Al6 Fe1 (Cmcm, no. 63), point defect Si_{Al} (site 1 of 3), sublattice concentration 1/24 by DFT (r2SCAN) → average DOS within approximately ±0.4 eV of the Fermi level 0.304 states/eV per atom
Ag2InGaTe4 (I-42m), neutral Te vacancy, 32-atom cell, from the pure elements by hybrid DFT (HSE06) (remark: doubtful: it includes the strain energy of another functional's geometry) → E_f 2.33 eV
Au2 Ga2 Sb1 (P6_3/mmc, no. 194) by PET-OMat-S (machine-learned potential) → cell volume per atom 21.6 A^3/atom
Ba2 Cl1 In1 O3(100) surface (P4/nmm, no. 129), 4.2 Å thin film by DFT (r2SCAN) → electron affinity (EA) 2.91 eV
F1 Ge1 Sr1 (R-3m, no. 166) by DFT (r2SCAN) → cell volume per atom 20.9 A^3/atom
ordered Hf0.5Ti0.5Ni4 (P4/m, no. 83) by DFT (r2SCAN) → polycrystalline shear wave velocity 2.557 km/s, Debye temperature ΘD from the average sound velocity 376.4 K
F1 Ga1 S1 (Pnnm, no. 58), atomically thin sheet, 4-layer stack by HSE06+D3 → electron affinity (EA) 4.65 eV
Nb5 Ta2 (C2/m, no. 12), point defect Mo_{Nb} (next to 9 Nb and 5 Ta), sublattice concentration 1/20 by DFT (PBEsol) → average DOS within approximately ±0.4 eV of the Fermi level 1.304 states/eV per atom